Computed values

| Crystal | Symmetry | System | Functional | Remark | Result |
|---|---|---|---|---|---|
| the reaction TaH2* + H* → TaH* + H2* on Si-terminated TaSi2(10-12) | - | - | harmonic transition-state theory on optB88-vdW//rev-vdW-DF2 | the same calculation in rev-vdW-DF2 missed its lab check on barriers; the surface itself rearranges | log10 k_fwd (s⁻¹ per site, unit coverages) at 200 °C 1.6; log10 k_fwd (s⁻¹ per site, unit coverages) at 300 °C 3.8; log10 k_fwd (s⁻¹ per site, unit coverages) at 400 °C 5.4; log10 of the reverse rate constant in s⁻¹ at 300 °C, per site at unit coverages 7.2 |
| gas-phase dissociation AcOnBu⁻ (in loosely held pieces) → nBu⁻ + OAc | - | parent molecule: butyl acetate | ωB97M-V//ωB97X-D3(BJ) | not checked against measurements; the ion is at best metastable | dissociation energy at 0 K 3.64 eV |
| polar o-HfO₂ with 3.12% of the cations replaced by Ce | - | stress-free, one quasi-random Hf31CeO64 cell, single domain, axis 1 the long one and 3 along the polarization as counted from fluorite | hybrid DFT (HSE06) | not checked against measurements | C11 375 GPa; C22 420 GPa; C33 411 GPa; C23 135 GPa; C13 108 GPa; C12 145 GPa |
| neutral Ge atom interacting with a neutral Sr atom in vacuum | - | lowest electronic state found, spin-unrestricted | scalar-relativistic r2SCAN | - | net unpaired electron count at an internuclear distance of 0.7 Å 4; net unpaired electron count at an internuclear distance of 0.8 Å 0.00; net unpaired electron count at an internuclear distance of 0.9 Å 0.00; net unpaired electron count at an internuclear distance of 1 Å 0.00; net unpaired electron count at an internuclear distance of 1.1 Å 0.00; net unpaired electron count at an internuclear distance of 1.2 Å 0.00 |
| the reaction Al(C2H5)3Cl* + ScCp2* → Sc(C2H5)Cp2* + Al(C2H5)2Cl* on Al/Sc-terminated Al3Sc(111) | - | - | r2SCAN+rVV10//rev-vdW-DF2 | the same calculation in rev-vdW-DF2 missed its lab check; close to its periodic image, so may depend on the cell's size; only an estimate, as no saddle converged | activation barrier with respect to the separately adsorbed reactants 0.59 eV |
| B20 cobalt monosilicide | - | Ti_Co | DFT (PBEsol) | not checked against measurements | algebraically smallest eigenvalue of P_ij, the elastic dipole tensor (positive if the crystal expands) 12.1 eV; middle principal value of the elastic dipole tensor P_ij (positive = expands the crystal) 12.1 eV; largest principal value of the elastic dipole tensor (positive for lattice expansion) 18.1 eV |
| low-density a-InGaZnO₄ (ρ = 5.53 g/cm³) | - | Zn atom (bonded to 4 O at 1.92 to 2.25 Å), defect-free, quenched sample 6 | DFT (r2SCAN) | such values missed their lab check; a learned potential made the glass | ⁶⁷Zn quadrupole coupling constant (C_Q) 29.0 MHz; EFG asymmetry parameter η 0.83 |
| neutral Co atom interacting with a neutral Cs atom in vacuum | - | lowest electronic state found, spin-unrestricted | scalar-relativistic r2SCAN | - | ⟨S²⟩(R = 1.3 Å) 0.00; ⟨S²⟩(R = 1.4 Å) 0.00; ⟨S²⟩(R = 1.5 Å) 0.00; ⟨S²⟩(R = 1.6 Å) 0.00; ⟨S²⟩(R = 1.8 Å) 2.02; ⟨S²⟩(R = 2 Å) 2.05 |
| bare AlN(10-10) | - | band of the antisymmetric C-H stretch of CH3 bonded to N (4 modes per cell) at the reacting site after the step SiMe3(NMe2) → SiMe3* + NMe2*, 0.9 nm² cell | rev-vdW-DF2 | the product may have lower forms | intensity-weighted ⟨ν̃_harm⟩ 2882 cm-1 |
| monoclinic (P21/c) Hf0.25Zr0.75O2 with uncompensated vacancies on 1.56% of the O sites | - | stress-free, one quasi-random Zr24Hf8O63 cell | DFT-LDA | not checked against measurements | shortest cell edge in the pseudocubic setting 5.073 Å; intermediate pseudocubic lattice parameter 5.176 Å; long-axis lattice parameter of the pseudocubic cell 5.220 Å |
| Ruddlesden-Popper Sr3Ti2O7 with 1 Ca for Sr in 2 formula units | - | stress-free, space group P1, the ideal Ruddlesden-Popper cell's axes a ≤ b | DFT-LDA | the same calculation in PBEsol on the r2SCAN+rVV10 structure missed its lab check | aa component of the electronic dielectric tensor 5.54; ε_∞ along b 5.56; high-frequency dielectric constant along c 5.29 |
| monoclinic HfO₂(-111) hydroxylated to 2.3 bridged and 2.3 terminal OH groups/nm² | - | surface O atom (bonded to 2 Hf, and to Hf of the adsorbate; 0.6 Å below the adsorbate-free surface's top heavy atom) beside the adsorbed product of the step O-H* + HfI4 → O-HfI3* + HI, coverage 0.76 per nm² | r2SCAN+rVV10 | the product may have lower forms | minimum O–Hf bond length 2.15 Å; largest bond length d(O–Hf) 2.16 Å; length of the O-Hf bond to the adsorbed species 1.98 Å |
| clean tungsten (110) surface | - | reaction RuCpEt(CO)2 → C9H9O2Ru* + H* (by C-H scission; RuCpEt(CO)2 = dicarbonyl(cyclopentadienyl)(ethyl)ruthenium), 1.13 nm² cell | r2SCAN+rVV10 | - | atoms-in-molecules (AIM) charge of the reacting W atom at the transition state 0.64 e; atoms-in-molecules (AIM) charge of the reacting C atom at the transition state -0.38 e; atoms-in-molecules (AIM) charge of the reacting H atom at the transition state -0.22 e |
| ordered Hf₀.₅Zr₀.₅O₂ | Pc, No. 7 | Ge_Hf, polar orthorhombic phase, Hf and Zr in alternate (001) planes, charge +1, spin 1/2, about C1 symmetry | hybrid DFT (HSE06) | - | total germanium spin population -0.01 electrons; total hafnium spin population -0.01 electrons; total oxygen spin population 1.03 electrons; total zirconium spin population -0.01 electrons |
| gaseous Ta(OEt) | - | name: ethoxotantalum | ωB97M-V without VV10//ωB97X-D3(BJ) | not checked against measurements | mean static electronic polarizability ⟨α⟩ 16.6 Å3 |
| amorphous oxide with a metal composition of In:Ga:Zn = 5:1:3 | - | O atom (of a hydroxyl; neighbours Zn at 2.00 Å (which has 3 O), Zn at 2.11 Å (4 O), Zn at 2.16 Å (5 O); H at 0.991 Å; 0.99 Å from the defect) at interstitial H (charge -1; as a hydroxyl; nearest metals Zn at 2.3 Å, Zn at 2.6 Å, Zn at 2.6 Å, In at 2.7 Å and Ga at 3.0 Å) | HSE06 ΔSCF on r2SCAN geometries | a learned potential made the glass; it may ionize in a larger cell; metals trap two of the electrons, and in HSE06 such forms are almost never as stable as charge +1; without the cell's charged background, about 0.2 eV higher per unit of positive charge | ΔE_B(O 1s) with respect to the pristine-film O average 0.89 eV |
| reaction SiH3Cl* → SiH2Cl* + H* on Si-terminated CoSi2(111) precovered with 5.4 SiCl per nm² | - | 1.12 nm² cell | rev-vdW-DF2 | this method missed its lab check on clean surfaces' barriers; any barrier to entering the layer is left out; DFT didn't follow the whole path | transition-state energy relative to the gas-phase reactant 0.25 eV |
| hydroxylated wurtzite ZnO(0001), with 5.6 bridging OH per nm² | - | etch step *Zn + *OH + HF(g) → *Zn-F + H2O(g) (HF turning OH into H2O), 1.08 nm² cell | r2SCAN+rVV10 | the polar slab has an unscreened field | d(Zn–F) of the new bond in the product 2.10 Å |
| bare Ru(0001) | - | N atom (bonded to 3 C, and to Ru of the surface) of intact adsorbed NMe3, coverage 0.99 per nm² | r2SCAN ΔSCF on r2SCAN+rVV10 geometries | not checked against measurements | core-level N 1s binding-energy shift (relative to N bonded to 3 C in gaseous NMe3, after adding the adsorbate-free surface's work function) 0.44 eV; initial-state part of the N 1s shift (relative to N bonded to 3 C in gaseous NMe3, after adding the adsorbate-free surface's work function) 3.21 eV; final-state (screening) part of the N 1s shift (relative to N bonded to 3 C in gaseous NMe3, after adding the adsorbate-free surface's work function) -2.77 eV |
| gas-phase reaction GeEt → Ge + Et | - | - | a collision-limit estimate on ωB97M(2)//PBE0-D3(BJ) | not checked against measurements | upper limit of log10 k∞ (k∞ in s⁻¹) at 200 °C -9.4; upper limit of log10 k∞ (k∞ in s⁻¹) at 300 °C -4.9; upper limit of log10 k∞ (k∞ in s⁻¹) at 400 °C -1.8 |
| dissociative attachment process e + ScCl₃(C₂H₄) → Cl + ScCl₂(C₂H₄)⁻ in the gas phase | - | - | CCSD(T)//ωB97X-D3(BJ) | not checked against measurements | thermochemical threshold at 0 K 2.59 eV |
| V_O in an Mo(110)/m-HfO₂(010)/Mo(110) stack with 5.6 extra O atoms per nm² | - | 9.8 Å from the electrode's outer plane at interface 1, in the monoclinic HfO2, at a site bonded to 3 Hf, 9.4×10¹³ per cm² | LAK | one site in one model; not checked against measurements | formation energy with the electron reservoir at the electrode Fermi level and O₂ molecules as the atomic reservoir 6.76 eV; scavenging energy for moving this site's O to an interstitial site inside the electrode (negative = favourable) 6.10 eV; relocation energy of oxygen from this site to the nearest interface (negative if favorable) 2.95 eV |
| diamond cubic Si | Fd-3m | N on Si's site next to Zn on Si's site, charge 0, spin 1/2, about Cs symmetry, nucleus: Si with 4 Si at 2.36 to 2.38 Å, 2.36 Å from the atom with the most spin, mean of 2 alike | DD-PBE0 on HSE06 geometries | the isotropic part lacks core polarization | isotropic ²⁹Si hyperfine parameter A_iso -10.7 MHz; A_dip(²⁹Si) (A∥ = A_iso + 2A_dip) -5.43 MHz |
| gaseous TiCl3F | - | - | ωB97X-D3(BJ) | - | permanent electric dipole moment (μ) 0.19 D |
| atomic Cl adsorbed on Si-terminated tetragonal MoSi2(112) precovered with 7.3 N per nm² | - | 1.24 nm² cell | r2SCAN+rVV10//rev-vdW-DF2 | the same calculation in rev-vdW-DF2 missed its lab check on clean surfaces; the surface itself rearranges; the layer has a lower arrangement that the search missed; may include a further rebuilding of the surface | ΔE_ads (negative for stable adsorption) -3.88 eV; coverage-induced change in adsorption energy from the clean surface (positive if weaker) 0.00 eV |
| beta-Ga2O3 | C2/m | vacancy of Ga, on the Ga site with 4 O neighbours at a mean 1.84 Å, net spin 1 μB at charge -2 and 0 μB at charge -3, in a metastable form at charge -3 | hybrid DFT (HSE06) | one charge is never the lowest (negative U); an unsure charge correction | offset ΔQ of the potential energy curve minima for charge states -2 and -3 2.45 amu^½ Å; largest atomic displacement between the -2 and -3 charge states 0.18 Å |
| adsorbate-free Rh(111) | - | As atom (bonded to 3 Rh of the surface) of reacted AsH3 (split into As (on Rh) and 3 × H (on Rh)), coverage 1.01 per nm² | r2SCAN ΔSCF on r2SCAN+rVV10 geometries | its lab check passed, but had no case like this; its calibration, in a metal, may not carry over; other products may be lower | E_B(As 3d5/2) (E_F = 0, calibrated to one experimental line) 40.46 eV |
| CH₂CH* ⟶ CH₂* + CH* dissociation on the mixed Ru/Si-terminated (110) facet of RuSi (CsCl type) | - | - | optB88-vdW//rev-vdW-DF2 | the same calculation in rev-vdW-DF2 missed its lab check | barrier height from the adsorbed reactant to the transition state 1.56 eV |
| a-Ta₂O₅ with a surface OH coverage of 4.7 per nm² | - | reaction [C4H9S]* + MoO2Cl2 → Cl* + [C4H9S]MoO2Cl at a full inhibitor layer of butanethiol (bound by BuSH + OH* → C4H9S* + H2O; 3.1 per nm²), less one molecule per cell,, 1.27 nm² cell, gas at 10 Pa | transition-state theory on optB88-vdW//r2SCAN+rVV10 | not checked against measurements; one patch of a glass that a learned potential made; the slab has a lower form; with estimated vibrations | log10(r_net / s⁻¹) per site at 250 °C, competing reactions neglected 4.1; log10(r_net / s⁻¹) per site at 400 °C, competing reactions neglected 3.6; log10(r_net / s⁻¹) per site at 550 °C, competing reactions neglected 2.9 |
| the gas-phase reaction MoFCl4 → MoCl4 + F | - | - | r2SCAN-D4//PBE0-D3(BJ) | - | ΔH_diss(298 K) of the bond 348.8 kJ mol⁻¹ |
| silicon nitride wet-etch step in which aqueous HF with HCl breaks the Si-N bond of the model cluster Si(NH₂)₂F-NHSiH₃ | - | 3 further explicit waters, etchant at 1 mol/L, its parts already together, associative path | ωB97M-V/SMD//B3LYP-D4 | this method missed its lab check | relative free energy ΔG of the adduct INT3 at 25 °C with the separated reactants as reference -77.3 kJ mol⁻¹; ΔG‡ of TS4 measured from the separated reactants at 25 °C (step with 2 H transfers) -59.2 kJ mol⁻¹; G_rel of the 4th intermediate (adduct, 25 °C, separated reactants as reference) -149.5 kJ mol⁻¹; Gibbs free energy of the fifth transition state (Si–N bond cleavage) relative to the separated reactants at 25 °C -117.7 kJ mol⁻¹; G_rel of the product complex (25 °C, reference: infinitely separated reactants) -130.4 kJ mol⁻¹ |
| tungsten silicide (WSi₂) | I4/mmm, No. 139 | W_Si | LAK + defect scattering theory | not checked against measurements; only the initial slope, as a whole at.% may add far less; may not be converged with the cell's size; spin-orbit coupling would change it | orientationally averaged specific residual resistivity (dilute limit) 62.2 μΩ cm per at.% |